{"compound": "Zr3TaSn2", "space_group": "P-3m1", "method": "DFT-PBEsol", "formation energy [eV/atom]": -0.4}
{"compound": "GaAl2Te3", "space_group": "C2/m", "method": "DFT (r2SCAN)", "remark": "doubtful: it includes the strain energy of another functional's geometry", "formation energy [eV/atom]": -0.5}
{"compound": "CrMoC2", "space_group": "P-6m2", "method": "hybrid DFT (HSE06)", "formation energy [eV/atom]": 0.2}
{"compound": "SrMnZnSb", "space_group": "P4/nmm", "method": "DFT (r2SCAN)", "remark": "not the ground state; doubtful: it includes the strain energy of another functional's geometry", "formation energy [eV/atom]": -0.2}
{"compound": "YZnGa2", "space_group": "P4/nmm", "method": "DFT (r2SCAN)", "formation energy [eV/atom]": -0.4}
{"compound": "LuAl2", "space_group": "P6/mmm", "method": "WC", "remark": "doubtful: it includes the strain energy of another functional's geometry", "formation energy [eV/atom]": -0.5}
{"compound": "CaInAsSe", "space_group": "R3m", "method": "RPA@r2SCAN", "formation energy [eV/atom]": -1.0}
{"compound": "Ti4AlC2S", "space_group": "P-6m2", "method": "DFT (r2SCAN)", "formation energy [eV/atom]": -1.1}
{"compound": "Ru2Te3", "space_group": "R-3", "method": "optB86b-vdW", "remark": "doubtful: it includes the strain energy of another functional's geometry", "formation energy [eV/atom]": -0.1}
{"compound": "BeHg2SSe2", "space_group": "Cmc21", "method": "DFT (LDA)", "remark": "doubtful: it includes the strain energy of another functional's geometry", "formation energy [eV/atom]": -0.5}
{"compound": "Co4Cu3Pd", "space_group": "P-6m2", "method": "DFT (LDA)", "remark": "doubtful: it includes the strain energy of another functional's geometry", "formation energy [eV/atom]": 0.2}
{"compound": "TaSnTeS2Se", "space_group": "Cm", "method": "rVV10", "formation energy [eV/atom]": -0.5}
{"compound": "Ti3Mn2Pd", "space_group": "P4/mmm", "method": "DFT-PBEsol", "formation energy [eV/atom]": -0.5}
{"compound": "TlF", "space_group": "P63/mmc", "method": "DFT (LDA)", "remark": "doubtful: it includes the strain energy of another functional's geometry", "formation energy [eV/atom]": -1.7, "expt.": "TlF (Pbcm): formation enthalpy = -325 kJ/mol, or -1.68 eV/atom (298 K)"}
{"compound": "Sc4RhCo2Cd", "space_group": "R-3m", "method": "hybrid DFT (HSE06)", "remark": "doubtful", "formation energy [eV/atom]": -0.6}
{"compound": "Pb2GeO4", "space_group": "I4/mmm", "method": "DFT-PBEsol", "formation energy [eV/atom]": -1.3}
{"compound": "MnCr5", "space_group": "Cmmm", "method": "revTPSS", "remark": "doubtful: it includes the strain energy of another functional's geometry", "formation energy [eV/atom]": 0.0}
{"compound": "Sr4Ni3AuIn4", "space_group": "Pm", "method": "DFT (r2SCAN)", "formation energy [eV/atom]": -0.4}
{"compound": "Sc2CoVO6", "space_group": "R3", "method": "DFT-PBEsol", "remark": "doubtful", "formation energy [eV/atom]": -2.7}
{"compound": "Rb2LiNF6", "space_group": "Fm-3m", "method": "DFT (LDA)", "formation energy [eV/atom]": -1.8}
{"compound": "GeSn3S6Te2", "space_group": "P3m1", "method": "PET-MAD-S 1.6 (machine-learned potential)", "remark": "doubtful: it includes the strain energy of another functional's geometry", "formation energy [eV/atom]": -0.3}
{"compound": "ordered Hf0.8Zr0.2Mn", "space_group": "P4/mmm", "system": "ferromagnetic order", "method": "DFT-PBEsol", "formation energy [eV/atom]": -0.1}
{"compound": "CsLaTa2O6", "space_group": "Fm-3m", "method": "MACE-MPA-0 (machine-learned potential)", "formation energy [eV/atom]": -2.7}
{"compound": "Ru6Co6CuNi3", "space_group": "Fmm2", "method": "DFT (r2SCAN)", "formation energy [eV/atom]": 0.1}